Computed values

According to r2SCAN, the (11-20) surface of BaS in P63/mmc (6.6 Å film) has an E<sub>surf</sub> of 0.72 J/m^2.
According to PBE, a GaN<sub>3</sub>Sr<sub>3</sub>(0001) slab in P6<sub>3</sub>/m (5.4 Å thick layer) has an ionisation energy of 3.27 eV.
At the PBE level, the (010) surface of LiInSe2 in Pna21 (4.3 Å film) shows an E<sub>surf</sub> of 0.31 J/m^2.
According to r2SCAN, GaB5Sb5As in Cm has a crystal density of 5.933 g/cc, an average nearest-neighbor distance of 2.239 angstrom, a cell length a of 14.06 angstrom, a unit-cell parameter b of 3.730 angstrom, a lattice parameter c of 8.969 angstrom and a conventional-cell β of 106.0 degrees.